Computed values

| Compound | Symmetry | Method | Result |
|---|---|---|---|
| MgInSn$_4$ | C2/m, no. 12 | DFT-r2SCAN | N(E$_F$) 0.46 per eV per atom |
| NdMn$_2$Si$_2$ | I4/mmm, no. 139 | DFT-r2SCAN | worst-axis resistivity scaling figure of merit ρ$_0$ × λ 25.6 ×10⁻¹⁶ Ω m² |
| Ni$_2$Ge | Pmmn, no. 59 | DFT-r2SCAN | distance between the nearest nickel and germanium atoms 2.31 Å |
| Zr5Nb | Cmmm | DFT-r2SCAN | reflectance at a wavelength of 450 nm 53 %; reflectance at a wavelength of 550 nm 50 %; reflectance at a wavelength of 633 nm 55 %; reflectance at a wavelength of 650 nm 57 % |